Computed values

According to ωB97M-V/SMD//B3LYP-D4, the intermediate in the aqueous cleavage of the Si-C bond of Si(OH)F2-CH3 (a cluster model of a low-k organosilicate) by water (helped by NH3) (3 further explicit waters, etchant at 1 mol/L, associative path; at this point: adduct) has a Si(central)–C(leaving) Wiberg index of 0.77, a charge of the central Si in Knizia's intrinsic atomic orbital scheme of 1.86 e and a leaving-carbon IAO charge of -0.93 e.